r²SCAN run on LiNiP in P4/nmm, no. 129, on the lattice of RhNiP finished: resistivity from phonons at 300 K (in the basal plane) = 20.00 μΩ cm, resistivity from phonons at 300 K (along c) = 29.51 μΩ cm, electron-phonon coupling constant λ = 0.521, electrons' mean free path at 300 K = 3.976 nm